Calculated properties

| crystal | case | theory | remark | result |
|---|---|---|---|---|
| reaction Al(CH3)2Cl* → Al(CH3)Cl* + CH3* on Al/Ni-terminated NiAl(110) precovered with 3.0 (EtCp) per nm² | periodic surface cell of 1.64 square nanometres | harmonic transition-state theory on r²SCAN+rVV10//rev-vdW-DF2 | the same calculation in rev-vdW-DF2 missed its lab check on clean surfaces' barriers; may be too fast, as any rise to the separated fragments isn't counted | log10 of the reaction probability per collision from the gas (300 °C, if the layer doesn't block it) -10.5 |
| hydroxyl-terminated bixbyite In2O3(111) with 3.4 bridging OH groups per square nanometer | C atom (in C4H10Ga; bonded to 3 H and C; one of 2 alike) of the adsorbed product of the step O-H* + GaEt3 → O-GaEt2* + C2H6, coverage 0.56 × 10¹⁴ cm⁻² | r²SCAN+rVV10 | the product may have lower forms | shortest bond length C-H 1.09 Å; longest bond length C-H 1.10 Å; bond length C-C 1.53 Å; height above the adsorbate-free surface's top heavy atom 1.9 Å |
| amorphous InGaZnO4 with a surface OH concentration of 6.9 per nm² | reaction O-Zr(C5H5)(NMe2)2* + H2O → O-Zr(C5H5)(NMe2)(OH)* + HNMe2 (co-reactant's ligand exchange; following O-H* + ZrCp(NMe2)3 → O-Zr(C5H5)(NMe2)2* + HNMe2; the grafted Zr is bonded to two O of the surface), 1.16 nm² simulation cell | HSE06-D3(BJ)//r²SCAN+rVV10 | r2SCAN+rVV10 missed its lab check on barriers; a higher saddle may lie on the way; a lower path may exist; one patch of a glass that a learned potential made; the path ends above the lowest product, and the step's own rise may be far lower; the saddle may be that of another motion | overall barrier (largest rise from any state to a later one, desorption included) 1.64 eV |
| α-cristobalite SiO2(101) with 4.9 Q3 silanols (single Si-OH) per nm² | reaction O-Co(iPr-amd)* + H2O + H2O → O-Co(OH)* + HiPr-amd + H2O (co-reactant's ligand exchange; following O-H* + Co(iPr-amd)2 → O-Co(iPr-amd)* + HiPr-amd; the grafted Co is bonded to one O and one OH of the surface; iPr-amd = N,N'-diisopropylacetamidinato), 1.63 nm² simulation cell | transition-state theory on HSE06-D3(BJ)//r²SCAN+rVV10 | r2SCAN+rVV10 missed its lab check on barriers; the products lie above the transition state; the reference surface isn't in its lowest form; the reference surface relaxed to a lower form | log10 of the rate constant of crossing the barrier in s⁻¹ (from the adsorbed state, 100 °C) 10.1; log10 of the rate constant of crossing the barrier in s⁻¹ (from the adsorbed state, 200 °C) 10.5; log10 of the rate constant of crossing the barrier in s⁻¹ (from the adsorbed state, 300 °C) 10.7; log10 of the rate constant of crossing the barrier in s⁻¹ (from the adsorbed state, 400 °C) 10.9 |
| Si(100)-(2×1), with one H on each dimer atom | etch step (*Si)SiBr3 + Br(g) → *Si• + SiBr4(g) (Br• breaking the last Si-Si back bond; once the site has reacted with 2 HBr), 1.18 nm² cell | transition-state theory on RPBE//r²SCAN+rVV10 | r2SCAN+rVV10 missed its lab check on barriers; a barrierless path may exist; semilocal DFT tends to lower or remove radicals' barriers; the path was followed in a higher electronic state | log10 of the rate constant of crossing the barrier in s⁻¹ (from the adsorbed state, 25 °C) 0.0; log10 of the rate constant of crossing the barrier in s⁻¹ (from the adsorbed state, 250 °C) 5.2; log10 of the rate constant of crossing the barrier in s⁻¹ (from the adsorbed state, 600 °C) 8.0 |
| clean anatase TiO2 (101) surface | reaction AlMe3 → AlMe2* + Me* (dissociative adsorption), computational cell spanning 1.16 nm^2 | r²SCAN+rVV10 | - | length of the new Al-O bond in the product 1.83 Å; length of the new C-Ti bond in the product 2.08 Å |
| the reaction SiCl3CH3* → CH3* + SiCl3* on Co(0001) | - | harmonic transition-state theory on rev-vdW-DF2 | this method missed its lab check on barriers; the path may rise further; only an estimate, as no saddle converged; further bonds break past the saddle | log10 of the forward rate constant in s⁻¹ (200 °C) 1.4; log10 of the forward rate constant in s⁻¹ (300 °C) 3.1; log10 of the forward rate constant in s⁻¹ (400 °C) 4.3; log10 of the backward rate constant in s⁻¹ (300 °C, per site at unit coverages) -3.7; log10 of the reaction probability per collision from the gas (300 °C) -9.1 |
| monoclinic ZrO2 | Al_Zr–V_O center, charge 0, spin 1/2, on the O site with 3 Zr at a mean 2.09 Å, about C1 symmetry, nucleus: Zr with 7 O at 2.07 to 2.29 Å, 3.4 Å from the atom with the most spin | HSE06 | hardly checked against measurements for such a metal; much of the isotropic part may be the PAW potential's error; the isotropic part is numerically unsure by about 3 MHz; the orbital term is left out, and may be large; the isotropic part lacks core polarization | principal ⁹¹Zr hyperfine value (smallest in size) -9.33 MHz; principal ⁹¹Zr hyperfine value (middle in size) -10.3 MHz; principal ⁹¹Zr hyperfine value (largest in size) -11.1 MHz |
| gaseous Ir(OAc)3 | name: tris(acetato)iridium | G0W0@ωB97X-D3(BJ)//ωB97X-D3(BJ) | not checked against measurements | binding energy of occupied level 13 (counted from the highest, with levels of like energy grouped) 16.2 eV; binding energy of occupied level 14 (counted from the highest, with levels of like energy grouped) 16.5 eV; binding energy of occupied level 15 (counted from the highest, with levels of like energy grouped) 17.0 eV; binding energy of occupied level 16 (counted from the highest, with levels of like energy grouped) 18.6 eV; binding energy of occupied level 17 (counted from the highest, with levels of like energy grouped) 24.4 eV; binding energy of occupied level 18 (counted from the highest, with levels of like energy grouped) 30.4 eV |
| hydroxylated monoclinic HfO2(-111), with 2.3 terminal OH and 2.3 bridging OH per nm² | band of the Hf-O stretch of OH bonded to two Hf (mixed with the bend of OH bonded to two Hf; the higher in wavenumber of 2 such; one mode per cell) at the reacting site before the step O-H* + O-HfCl3* → (O)2HfCl2* + HCl (earlier: HfCl4 binds at O-H and loses Cl as HCl), 1.3 nm² cell | rev-vdW-DF2 | not checked against measurements; less sure, as it couples to atoms that were held | infrared intensity (per cell, field normal to the surface) 0.2 km/mol |
| Zr interstitial in a-W64B20N16 | inserted into the largest voids, then relaxed, average over sites | r²SCAN | this method missed its lab check; a learned potential made the glass; other atoms move most in some hops; single hops understate the barrier to diffusion | barrier of the easiest single hop 2.77 eV; solution energy at the easiest hop's saddle (against bulk Zr) 2.38 eV |
| HCHO* dissociation to HCO* and H* on Rh(111) with 1.9 preadsorbed methylcyclopentadienyl groups per nm² | periodic surface cell of 1.57 square nanometres | RPBE//rev-vdW-DF2 | not checked against measurements | reaction energy (each species adsorbed separately) -0.35 eV |
| amorphous Al2O3 with a surface OH density of 7.2 nm⁻² | Hf atom (bonded to 4 O, and to 2 O of the surface) of intact adsorbed Hf(OtBu)4, coverage 0.45 × 10¹⁴ cm⁻² | HSE06 ΔSCF on r²SCAN+rVV10 geometries | its lab check passed, but had no case like this; one small patch, and a learned potential made the glass; the surface is metastable, as it has a lower form; partly dissociated, with a bond stretched by over 18%; its calibration, in a metal, may not carry over; a bond of the surface opens; less sure for a transition metal in a compound | core-level Hf 4f7/2 binding energy (from the vacuum level of the adsorbate-free surface, calibrated to one measured line) 21.60 eV |
| BH3 on ruthenium(0001) with a Me-amd precoverage of 3.1 per nm² | 1.59 nm² cell, Me-amd: N,N'-dimethylacetamidinate | r²SCAN+rVV10//rev-vdW-DF2 | the same calculation in rev-vdW-DF2 missed its lab check on clean surfaces; the clean surface's cell may differ in width | change in adsorption energy from the clean surface (positive if weaker) 0.44 eV |
| the gas-phase abstraction Co(EtCp)2 + OH → Co(cyclo[C(CHCH3)CHCHCHCH])(EtCp) + H2O | - | r²SCAN-D4//ωB97X-D3(BJ) | the same calculation in ωB97M-V missed its lab check on activation energies | activation enthalpy at 298 K (from separated reactants, triplet path) -68.8 kJ/mol |
| HfO2:(Ba,Nb) in the polar Pca2₁ phase, on 3.12% and 6.25% of cation sites respectively | stress-free cell, one SQS of composition Hf29Nb2BaO64, uniform +P to -P reversal, polar ↔ spacer layers | LDA | not checked against measurements | energy of the reversed state relative to the start, with the dopants left in place -0.4 meV per formula unit; spontaneous polarization (half the charge switched along c) 56.9 μC/cm² |